Computed values

When MgHgSi2P4 [I-4, No. 82] is calculated with HISS, the calculated minimum vertical band gap is 2.441 eV and the orientationally averaged effective hole mass (harmonic average) is 0.388 m_e.
When IrSnTe4 [P2/m] is calculated with HSE06+D3(BJ), the E_f is -0.3 eV atom⁻¹.
We ran GW (G0W0 from r2SCAN) on GaAlPAs [Pmm2, No. 25] (at 3 gigapascals) and found that its calculated minimum vertical band gap is 2.189 eV.
When Ta3V2CN4 [P3m1, No. 156] is calculated with PET-OMat-S (machine-learned potential), the c44 is 168.3 GPa, the ν_H is 0.236, the longitudinal wave velocity of the polycrystalline aggregate is 7.147 km/s, the aggregate shear-wave velocity V_S is 4.201 km/s and the Debye characteristic temperature from elastic data is 639.5 K.
When antiperovskite Co3CuN is calculated with PET-OMat-S (machine-learned potential), the longitudinal wave velocity of the polycrystalline aggregate is 6.024 km/s, the aggregate shear-wave velocity V_S is 3.232 km/s and the Debye characteristic temperature from elastic data is 493.3 K.
When HfSnPt2S8 [P2/m] is calculated with rev-vdW-DF2, the volume is 21 Å^3/atom.
We ran r2SCAN-L on HfMn2Al5 [I4/mmm] and found that its D(E) averaged from about 0.4 eV below to about 0.4 eV above E_F is 0.407 states/eV per atom and its highest spin moment of any atom is 2.518 Bohr magnetons.
When Ti4CoCu [P4/mmm, No. 123] ((110) in-plane biaxial strain of +1%) is calculated with GGA-PBEsol, the volume is 14 Å^3/atom.